Computed values

r²SCAN predicts that CdZn2S3 in Cc has a square of the largest thickness-shear coupling factor k of 1.4 %, a maximum e31,f of a clamped film of 0.23 C/m² and an energy-harvesting figure of merit FOM_max of 0.7 GPa.